PBEsol gives the Geᵢ⁰ defect in trigonal ordered Mg₂Ge₀.₅Si₀.₅O₄ (P3m1) (28-atom cell) a maximum host-atom displacement Δr_max of 0.354 Å.

PBEsol gives a two-dimensional crystal of tetradymite (Bi₂Te₂S) (2 layers) a CBM effective mass of 0.08 m_0.

r²SCAN gives the (0 0 1) surface of monoclinic HfO₂ (7.9 Å film) an ionization potential (IP) of 7.48 eV.

r²SCAN predicts that a (100) thin film of ordered Hf₀.₅Ti₀.₅O₂ (about 12 Å thick (on the ordered crystal's own axes), with Te for the outermost O) has an ionization potential (IP) of 5.24 eV.